compound, space group, system, theory, remark, result
La2O2Se, P-3m1, "(11-20) surface, 6.1 Å film", PBE, doubtful: it includes the strain energy of another functional's geometry, surface energy 0.8 J/m²
SiC3, Cm, -, PBEsol, -, energy of mixing from Si and C in the C2/m structure 486.1 meV/atom